When Zn4Fe4ScRh3O16 (C2/m) is calculated with HSE06 hybrid DFT, the computed band gap is 2.49 eV.

When Ba2ThS4 (Pbam) is calculated with HSE06 hybrid DFT, the computed band gap is 3.42 eV.

We ran HSE06 hybrid DFT on KCaCO3F (P-6m2) and found that its computed band gap is 6.17 eV.

We ran HSE06 hybrid DFT on Bi2BaO6 (P-31m) and found that its computed band gap is 2.95 eV. Experimentally, it has an optical gap of 2.6 eV (diffuse reflectance).

When LiCs2AsO4 (Cmc21) is calculated with HSE06 hybrid DFT, the computed band gap is 5.82 eV.

We ran r2SCANh on ZrGe8Si15S48 (P1) and found that its computed band gap is 2.74 eV.

We ran HSE06 hybrid DFT on wallisite CuPbTlAs2S5 and found that its computed band gap is 2.12 eV.

We ran r2SCAN meta-GGA on AgCr2Te4 (Fd-3m) and found that its computed band gap is 0.00 eV.